DFT results

formula	space group	case	theory	remark	nuclear quadrupole coupling constant of ¹⁷O [MHz]	N↑ − N↓ in the atom's Voronoi cell [electrons]
alpha-quartz SiO2	P3221	Al on Si's site next to interstitial Cu, charge -1, spin 1/2, about C2 symmetry, nucleus: O with 2 Si at 1.61 to 1.62 Å, 3.36 Å from the atom with the most spin, mean of 2 alike	r²SCAN on HSE06 geometries	this charge is never the stable one	-5.29	0.010